Computed values

Within DFT-PBEsol, BaMgAuAg (space group R3m) is found to have an intrinsic resistivity at 300 K of 17.5 micro-ohm cm. Within DFT-r2SCAN, Mo2Ru4AgAl (space group R-3m) (remark: doubtful) is found to have an intrinsic resistivity at 300 K of 54.7 micro-ohm cm. Ga3Sb2 (space group P-3m1) was studied in DFT-PBEsol, where its intrinsic resistivity at 300 K equals 29.9 micro-ohm cm. Within DFT-PBEsol, Al2RuCu (space group Fm-3m) (on the lattice of Ti2RuCu) is found to have an intrinsic resistivity at 300 K of 13.7 micro-ohm cm. Ta2Ru2PtCo3 (space group C2/m) was studied in DFT-r2SCAN, where its intrinsic resistivity at 300 K equals 18.4 micro-ohm cm. TaVMoIr (space group F-43m) was studied in DFT-r2SCAN, where its intrinsic resistivity at 300 K equals 49.9 micro-ohm cm. Within DFT-r2SCAN, Hf3TiN4 (space group P4/mmm) is found to have an intrinsic resistivity at 300 K of 25.9 micro-ohm cm. Ti2ZnSn (space group I-4m2) was studied in DFT-PBEsol (remark: doubtful), where its intrinsic resistivity at 300 K equals 53.7 micro-ohm cm. CdLaYAl (space group F-43m) was studied in DFT-PBEsol, where its intrinsic resistivity at 300 K equals 68.1 micro-ohm cm. ZnZr3 (space group P6_3/mmc) was studied in DFT-PBEsol (remark: doubtful), where its intrinsic resistivity at 300 K equals 115.8 micro-ohm cm. Within DFT-r2SCAN, YNi4Si (space group Cmmm) (on the lattice of YNi4Al) is found to have an intrinsic resistivity at 300 K of 17.2 micro-ohm cm. TiCu2Ga (space group P6_3/mmc) was studied in DFT-PBEsol, where its intrinsic resistivity at 300 K equals 35.0 micro-ohm cm. Within DFT-r2SCAN, Au6Ag (space group P4/mmm) is found to have an intrinsic resistivity at 300 K of 5.5 micro-ohm cm. Within DFT-PBEsol, GeSi2C2Sn (space group P3m1) (+1.8% shear strain between [1-100] and [11-20]) (remark: doubtful: the k-mesh, or the interpolation on it, may be too coarse) is found to have an intrinsic resistivity at 300 K of 32.8 micro-ohm cm. AuAg2Sn (space group I-4m2) was studied in DFT-PBEsol, where its intrinsic resistivity at 300 K equals 10.4 micro-ohm cm. BaZn (space group Cmcm) was studied in DFT-PBEsol, where its intrinsic resistivity at 300 K equals 87.4 micro-ohm cm. MgYNi2P2 (space group P-3m1) was studied in DFT-PBEsol, where its intrinsic resistivity at 300 K equals 18.9 micro-ohm cm. Ca2PtP (space group Amm2) was studied in DFT-r2SCAN, where its intrinsic resistivity at 300 K equals 88.3 micro-ohm cm. Within DFT-PBEsol, Rh2LiSi2 (space group P4/mbm) (remark: doubtful) is found to have an intrinsic resistivity at 300 K of 21.6 micro-ohm cm. Ru2IrNi2Al5 (space group P4mm) was studied in DFT-r2SCAN, where its intrinsic resistivity at 300 K equals 10.3 micro-ohm cm. Within DFT-r2SCAN, La2AlSi (space group Amm2) is found to have an intrinsic resistivity at 300 K of 85.6 micro-ohm cm. Ba2GaSi (space group Amm2) was studied in DFT-PBEsol, where its intrinsic resistivity at 300 K equals 168.3 micro-ohm cm. Zr2AgAl (space group I4/mmm) (on the lattice of Zr2ZnAl) was studied in DFT-PBEsol, where its intrinsic resistivity at 300 K equals 22.1 micro-ohm cm. Within DFT-PBEsol, Sc2MgZn (space group P4/mmm) is found to have an intrinsic resistivity at 300 K of 48.9 micro-ohm cm. Within DFT-PBEsol, YScPdCu (space group Amm2) is found to have an intrinsic resistivity at 300 K of 28.3 micro-ohm cm. Within DFT-PBEsol, Zr2SnN (space group R3m) is found to have an intrinsic resistivity at 300 K of 16.4 micro-ohm cm. Within DFT-r2SCAN, W3NbGeSi7 (space group P4mm) is found to have an intrinsic resistivity at 300 K of 21.2 micro-ohm cm. Zr2WSi2 (space group P4/mbm) was studied in DFT-r2SCAN, where its intrinsic resistivity at 300 K equals 46.0 micro-ohm cm. TaNbMo2C2 (space group P3m1) was studied in DFT-PBEsol, where its intrinsic resistivity at 300 K equals 12.3 micro-ohm cm. Within DFT-PBEsol, IrRhAl2 (space group Fm-3m) is found to have an intrinsic resistivity at 300 K of 5.2 micro-ohm cm. Within DFT-PBEsol, Ir2ZnGa (space group P4/mmm) (on the lattice of Ir2ZnAl) is found to have an intrinsic resistivity at 300 K of 3.0 micro-ohm cm. LaRhPt (space group Imma) was studied in DFT-r2SCAN, where its intrinsic resistivity at 300 K equals 40.1 micro-ohm cm.